orthorhombic cesium silver tin telluride Cs₂Ag₂SnTe₄ [C222]
functional: HSE06
theoretical bandgap energy: 1.08 eV

LaGaSe2 [P21/m]
functional: HSE06
theoretical bandgap energy: 0.43 eV